{"compound": "homogeneous gas reaction Ga(C2H5)3 + H → Ga(CH3CH)(C2H5)2 + H2 (abstraction by H)", "method": "transition-state theory with Eckart tunneling on r²SCAN-D4//ωB97X-D3(BJ)", "log₁₀[k_∞(100 °C)/(cm³ molec⁻¹ s⁻¹)]": -9.4, "log₁₀[k_∞(200 °C)/(cm³ molec⁻¹ s⁻¹)]": -9.5, "log₁₀[k_∞(300 °C)/(cm³ molec⁻¹ s⁻¹)]": -9.6, "log₁₀[k_∞(400 °C)/(cm³ molec⁻¹ s⁻¹)]": -9.6}
{"compound": "the gas-phase ligand exchange SiHCl3 + Al(C2H5)3 → SiHCl2CH2CH3 + Al(C2H5)2Cl", "method": "transition-state theory with Eckart tunneling on PW6B95-D3(BJ)//ωB97X-D3(BJ)", "remark": "not checked against measurements", "log₁₀[k_∞(100 °C)/(cm³ molec⁻¹ s⁻¹)]": -22.5, "log₁₀[k_∞(200 °C)/(cm³ molec⁻¹ s⁻¹)]": -21.1, "log₁₀[k_∞(300 °C)/(cm³ molec⁻¹ s⁻¹)]": -20.2, "log₁₀[k_∞(400 °C)/(cm³ molec⁻¹ s⁻¹)]": -19.5}
{"compound": "addition channel of the gas-phase MoOF4 + BCl3 reaction leading to Mo(BCl2O)ClF4", "method": "transition-state theory with Eckart tunneling on CCSD(T)//ωB97X-D3(BJ)", "remark": "not checked against measurements; may be far slower at low pressure; its basis overbinds saddles with such heavy atoms, so the barrier is probably too low", "log₁₀[k_∞(100 °C)/(cm³ molec⁻¹ s⁻¹)]": -24.4, "log₁₀[k_∞(200 °C)/(cm³ molec⁻¹ s⁻¹)]": -22.3, "log₁₀[k_∞(300 °C)/(cm³ molec⁻¹ s⁻¹)]": -21.0, "log₁₀[k_∞(400 °C)/(cm³ molec⁻¹ s⁻¹)]": -20.0}
{"compound": "homogeneous gas reaction GeCl4 + H → GeCl3 + HCl (abstraction by H)", "method": "transition-state theory with Eckart tunneling on ωB97M-V//ωB97X-D3(BJ)", "log₁₀[k_∞(100 °C)/(cm³ molec⁻¹ s⁻¹)]": -16.2, "log₁₀[k_∞(200 °C)/(cm³ molec⁻¹ s⁻¹)]": -14.9, "log₁₀[k_∞(300 °C)/(cm³ molec⁻¹ s⁻¹)]": -14.0, "log₁₀[k_∞(400 °C)/(cm³ molec⁻¹ s⁻¹)]": -13.4}
{"compound": "exchange reaction MoF6(g) + SiCl4(g) → MoClF5(g) + SiCl3F(g)", "method": "transition-state theory with Eckart tunneling on ωB97M-V//ωB97X-D3(BJ)", "remark": "not checked against measurements", "log₁₀[k_∞(100 °C)/(cm³ molec⁻¹ s⁻¹)]": -31.6, "log₁₀[k_∞(200 °C)/(cm³ molec⁻¹ s⁻¹)]": -28.0, "log₁₀[k_∞(300 °C)/(cm³ molec⁻¹ s⁻¹)]": -25.6, "log₁₀[k_∞(400 °C)/(cm³ molec⁻¹ s⁻¹)]": -24.0}
{"compound": "gas-phase reaction HN(CH3)2 + cyclo[OSiH2OSiH2] → CH3N(CH3)SiH2OSiH2OH", "system": "second reactant: a molecular model of a siloxane ring of two Si; surface modeled: silica", "method": "transition-state theory with Eckart tunneling on ωB97M-V//ωB97X-D3(BJ)", "remark": "not checked against measurements; overstated, as the saddle lies below the reactants", "log₁₀[k_∞(100 °C)/(cm³ molec⁻¹ s⁻¹)]": -15.5, "log₁₀[k_∞(200 °C)/(cm³ molec⁻¹ s⁻¹)]": -15.2, "log₁₀[k_∞(300 °C)/(cm³ molec⁻¹ s⁻¹)]": -15.0, "log₁₀[k_∞(400 °C)/(cm³ molec⁻¹ s⁻¹)]": -14.9}
{"compound": "gas-phase abstraction pathway from GaF3 + SiH3 to GaF2 + SiH3F", "method": "transition-state theory with Eckart tunneling on r²SCAN-D4//ωB97X-D3(BJ)", "remark": "overstated, as the saddle lies below the reactants", "log₁₀[k_∞(100 °C)/(cm³ molec⁻¹ s⁻¹)]": -9.4, "log₁₀[k_∞(200 °C)/(cm³ molec⁻¹ s⁻¹)]": -9.3, "log₁₀[k_∞(300 °C)/(cm³ molec⁻¹ s⁻¹)]": -9.4, "log₁₀[k_∞(400 °C)/(cm³ molec⁻¹ s⁻¹)]": -9.6}
{"compound": "the gas-phase insertion TiCpCl3 + SiCl2 → Ti(SiCl3)CpCl2", "method": "transition-state theory with Eckart tunneling on PW6B95-D3(BJ)//ωB97X-D3(BJ)", "remark": "the same calculation in ωB97M-V missed its lab check on rates; overstated, as the saddle lies below the reactants; may be far slower at low pressure", "log₁₀[k_∞(100 °C)/(cm³ molec⁻¹ s⁻¹)]": -13.5, "log₁₀[k_∞(200 °C)/(cm³ molec⁻¹ s⁻¹)]": -14.1, "log₁₀[k_∞(300 °C)/(cm³ molec⁻¹ s⁻¹)]": -14.4, "log₁₀[k_∞(400 °C)/(cm³ molec⁻¹ s⁻¹)]": -14.7}
{"compound": "addition channel of the gas-phase OsO4 + CH4 reaction leading to OsO2(CH3O)(OH)", "method": "transition-state theory with Eckart tunneling on PBE0-D3(BJ)//ωB97X-D3(BJ)", "remark": "not checked against measurements; may be far slower at low pressure", "log₁₀[k_∞(100 °C)/(cm³ molec⁻¹ s⁻¹)]": -35.2, "log₁₀[k_∞(200 °C)/(cm³ molec⁻¹ s⁻¹)]": -30.5, "log₁₀[k_∞(300 °C)/(cm³ molec⁻¹ s⁻¹)]": -27.2, "log₁₀[k_∞(400 °C)/(cm³ molec⁻¹ s⁻¹)]": -24.9}
{"compound": "exchange reaction BCl3(g) + AlH(CH3)2(g) → BHCl2(g) + Al(CH3)2Cl(g)", "method": "transition-state theory with Eckart tunneling on ωB97M-V//ωB97X-D3(BJ)", "remark": "not checked against measurements; in ωB97M-V at 300 °C it's limited by collisions, so only an upper bound; overstated, as the saddle lies below the reactants", "log₁₀[k_∞(100 °C)/(cm³ molec⁻¹ s⁻¹)]": -9.5, "log₁₀[k_∞(200 °C)/(cm³ molec⁻¹ s⁻¹)]": -9.4, "log₁₀[k_∞(300 °C)/(cm³ molec⁻¹ s⁻¹)]": -9.4, "log₁₀[k_∞(400 °C)/(cm³ molec⁻¹ s⁻¹)]": -9.3}
{"compound": "gas-phase abstraction pathway from Zn(C2H5)2 + OH to Zn(CH3CH)(C2H5) + H2O", "method": "transition-state theory with Eckart tunneling on PBE0-D3(BJ)//ωB97X-D3(BJ)", "remark": "in ωB97M-V at 300 °C it's limited by collisions, so only an upper bound; overstated, as the saddle lies below the reactants", "log₁₀[k_∞(100 °C)/(cm³ molec⁻¹ s⁻¹)]": -9.2, "log₁₀[k_∞(200 °C)/(cm³ molec⁻¹ s⁻¹)]": -9.2, "log₁₀[k_∞(300 °C)/(cm³ molec⁻¹ s⁻¹)]": -9.2, "log₁₀[k_∞(400 °C)/(cm³ molec⁻¹ s⁻¹)]": -9.2}
{"compound": "gas-phase oxidative addition Ir(C2H4)(acac) + H2O → IrH(C2H4)(acac)(OH)", "system": "acac: acetylacetonate", "method": "transition-state theory with Eckart tunneling on PW6B95-D3(BJ)//ωB97X-D3(BJ)", "remark": "the same calculation in ωB97M-V missed its lab check on rates; overstated, as the saddle lies below the reactants; may be far slower at low pressure", "log₁₀[k_∞(100 °C)/(cm³ molec⁻¹ s⁻¹)]": -9.4, "log₁₀[k_∞(200 °C)/(cm³ molec⁻¹ s⁻¹)]": -9.9, "log₁₀[k_∞(300 °C)/(cm³ molec⁻¹ s⁻¹)]": -10.4, "log₁₀[k_∞(400 °C)/(cm³ molec⁻¹ s⁻¹)]": -10.8}